{"formula": "bare (100) face of TiN", "case": "tetrakis(dimethylamido)zirconium adsorbed on a full inhibitor layer of acetylacetone (enol) (bound by Hacac → C5H7O2* + ½ H2; 3.4 per nm²), less one molecule per cell,, in-plane cell area 1.78 nm²", "xc": "optB88-vdW//r2SCAN+rVV10", "remark": "not checked against measurements", "energy of molecular adsorption, with negative values meaning bound [eV]": -0.90}
{"formula": "amorphous Si3N4 with surface densities of 4.3 NH2 and 4.3 NH per nm²", "case": "trimethylaluminium adsorbed, in-plane cell area 1.16 nm²", "xc": "rev-vdW-DF2//r2SCAN+rVV10", "remark": "not checked against measurements; one patch of a glass that a learned potential made; the slab has a lower form", "energy of molecular adsorption, with negative values meaning bound [eV]": -1.47}
{"formula": "hydroxylated monoclinic ZrO2(-111) with 4.5 bridging OH nm⁻²", "case": "bis(cyclopentadienyl)dihydridomolybdenum adsorbed, in-plane cell area 1.33 nm²", "xc": "r2SCAN+rVV10", "remark": "not checked against measurements; includes a rearrangement of the surface", "energy of molecular adsorption, with negative values meaning bound [eV]": -1.02}
{"formula": "clean W(110)", "case": "tetrakis(dimethylamido)hafnium adsorbed on a full inhibitor layer of benzaldehyde (bound by benzaldehyde → C7H5O* + ½ H2; 2.0 per nm²), in-plane cell area 1.48 nm²", "xc": "rev-vdW-DF2//r2SCAN+rVV10", "remark": "not checked against measurements", "energy of molecular adsorption, with negative values meaning bound [eV]": -0.68}
{"formula": "clean Cu(111)", "case": "benzenethiol adsorbed, in-plane cell area 0.88 nm²", "xc": "optB88-vdW//r2SCAN+rVV10", "remark": "not checked against measurements", "energy of molecular adsorption, with negative values meaning bound [eV]": -0.97}
{"formula": "amorphous SiO2 with 4.1 OH per nm²", "case": "HfCl4 adsorbed on a full inhibitor layer of dichlorodimethylsilane (bound by SiMe2Cl2 + H* → SiC2H6Cl* + HCl; 2.8 per nm²), less one molecule per cell,, 1.45 nm² cell", "xc": "rev-vdW-DF2//r2SCAN+rVV10", "remark": "not checked against measurements; one patch of a glass that a learned potential made; the slab has a lower form", "energy of molecular adsorption, with negative values meaning bound [eV]": -0.68}
{"formula": "Si(110) at 1 ML H coverage (one H on every top-layer Si)", "case": "(tert-butyl)phosphine adsorbed, in-plane cell area 1.25 nm²", "xc": "r2SCAN+rVV10", "remark": "not checked against measurements", "energy of molecular adsorption, with negative values meaning bound [eV]": -0.29}
{"formula": "amorphous TiO2 surface with an OH density of 4.1 nm⁻²", "case": "H2O adsorbed on a full inhibitor layer of trimethoxy(propyl)silane (bound by Si(nPr)(OMe)3 + H* → SiC5H13O2* + CH4O; 2.0 per nm²), in-plane cell area 1.46 nm²", "xc": "optB88-vdW//r2SCAN+rVV10", "remark": "r2SCAN+rVV10 missed its lab check on layers' densities and losses; one patch of a glass that a learned potential made; the reference surface relaxed to a lower form", "energy of molecular adsorption, with negative values meaning bound [eV]": -0.84}
{"formula": "amorphous HfO2 surface with an OH density of 6.7 nm⁻²", "case": "tetrakis(ethylmethylamido)hafnium adsorbed on a full inhibitor layer of acetic acid (bound by AcOH + OH* → C2H3O2* + H2O; 6.7 per nm²), less one molecule per cell,, in-plane cell area 1.19 nm²", "xc": "r2SCAN+rVV10", "remark": "not checked against measurements; crowded by its periodic images; one patch of a glass that a learned potential made", "energy of molecular adsorption, with negative values meaning bound [eV]": -0.90}
{"formula": "clean Mo(110)", "case": "Mo(CO)6 adsorbed on a full inhibitor layer of benzotriazole (bound by benzotriazole → C6H5N3*; 2.0 per nm²), in-plane cell area 1.54 nm²", "xc": "r2SCAN+rVV10", "remark": "not checked against measurements", "energy of molecular adsorption, with negative values meaning bound [eV]": -0.63}
{"formula": "native oxide of tungsten, modeled as amorphous WO3 with 4.1 OH per nm²", "case": "MoO2Cl2 adsorbed on a full inhibitor layer of ethanol (bound by EtOH + OH* → C2H5O* + H2O; 3.4 per nm²), in-plane cell area 1.46 nm²", "xc": "rev-vdW-DF2//r2SCAN+rVV10", "remark": "not checked against measurements; one patch of a glass that a learned potential made", "energy of molecular adsorption, with negative values meaning bound [eV]": -0.61}
{"formula": "amorphous Ta2O5 surface with an OH density of 4.7 nm⁻²", "case": "MoCl5 adsorbed on a full inhibitor layer of acetic acid (bound by AcOH + OH* → C2H3O2* + H2O; 3.9 per nm²), less one molecule per cell,, in-plane cell area 1.27 nm²", "xc": "r2SCAN+rVV10", "remark": "not checked against measurements; one patch of a glass that a learned potential made; the slab has a lower form", "energy of molecular adsorption, with negative values meaning bound [eV]": -1.72}
{"formula": "amorphous Al2O3 surface with an OH density of 7.2 nm⁻²", "case": "phenol adsorbed, in-plane cell area 1.11 nm²", "xc": "HSE06-D3(BJ)//r2SCAN+rVV10", "remark": "not checked against measurements; includes a surface proton's move; one patch of a glass that a learned potential made; the slab has a lower form", "energy of molecular adsorption, with negative values meaning bound [eV]": -1.43}
{"formula": "clean Ru(0001)", "case": "tricarbonyl(2,3-dimethylbutadiene)ruthenium adsorbed on a full inhibitor layer of pyridine (bound by pyridine → pyridine*; 2.5 per nm²), less one molecule per cell,, in-plane cell area 1.57 nm²", "xc": "optB88-vdW//r2SCAN+rVV10", "remark": "not checked against measurements", "energy of molecular adsorption, with negative values meaning bound [eV]": -3.13}
{"formula": "bare C54-TiSi2(001)", "case": "tetraisopropoxohafnium adsorbed, 1.57 nm² cell", "xc": "rev-vdW-DF2//r2SCAN+rVV10", "remark": "not checked against measurements; includes a rearrangement of the surface; the slab has a lower form", "energy of molecular adsorption, with negative values meaning bound [eV]": -3.83}
{"formula": "GaN(0001), with OH on three in four of the top Ga atoms and H2O on the rest", "case": "(dimethylamino)trimethylsilane adsorbed, 1.05 nm² cell", "xc": "optB88-vdW//r2SCAN+rVV10", "remark": "not checked against measurements; the polar slab has an unscreened field; the slab has a lower form", "energy of molecular adsorption, with negative values meaning bound [eV]": -0.78}
{"formula": "a-Si2N2O with NH2, OH and NH surface densities of 1.7, 3.4 and 3.4 nm⁻²", "case": "tricarbonyl(trimethylenemethane)ruthenium adsorbed on a full inhibitor layer of (dimethylamino)trimethylsilane (bound by SiMe3(NMe2) + H* → SiC3H9* + C2H7N; 2.5 per nm²), in-plane cell area 1.18 nm²", "xc": "r2SCAN+rVV10", "remark": "not checked against measurements; one patch of a glass that a learned potential made; the slab has a lower form", "energy of molecular adsorption, with negative values meaning bound [eV]": -0.48}
{"formula": "clean Pt(111)", "case": "tetrakis(dimethylamido)hafnium adsorbed on a full inhibitor layer of butanethiol (bound by BuSH → C4H9S* + ½ H2; 5.4 per nm²), less one molecule per cell,, in-plane cell area 1.67 nm²", "xc": "rev-vdW-DF2//r2SCAN+rVV10", "remark": "not checked against measurements", "energy of molecular adsorption, with negative values meaning bound [eV]": -0.69}
{"formula": "bare Co(0001)", "case": "tricarbonyl(trimethylenemethane)ruthenium adsorbed on a full inhibitor layer of acetic acid (bound by AcOH → C2H3O2* + ½ H2; 6.8 per nm²), less one molecule per cell,, 1.47 nm² cell", "xc": "optB88-vdW//r2SCAN+rVV10", "remark": "not checked against measurements", "energy of molecular adsorption, with negative values meaning bound [eV]": -0.86}